Calculated properties

With r2SCAN meta-GGA, we obtain for a Cu_i center in polar orthorhombic zirconium oxide (remark: this charge state isn't settled) a r_min(Cu–O), charge state q = -2 of 2.02 Å and a r_min(Cu–O), charge state q = -3 of 2.01 Å. Calculations on a Cu_Y center in cubic yttrium(III) oxide (at the 8a Wyckoff position with 6 O nearest neighbours, average distance 2.28 Å) with HSE06 hybrid DFT yield a r_min(Cu–O), charge state q = -1 of 2.12 Å, a copper displacement from the lattice site in the -1 charge state of 0.00 Å, a r_min(Cu–O), charge state q = -2 of 1.88 Å and a copper displacement from the lattice site in the -2 charge state of 1.12 Å.